Calculated properties

compound & symmetry & case & method & result \\
\hline
Cs2MgCl4 & I4/mmm & - & PBEsol & enthalpy of formation -2.05 eV atom⁻¹ \\
tetragonal Sn$_4$Ir$_4$In$_2$Ba & I$\bar{4}$2m, #121 & (100) surface, slab thickness = 10.6 Å & HSE06 & calculated electronic band gap 0.00 eV \\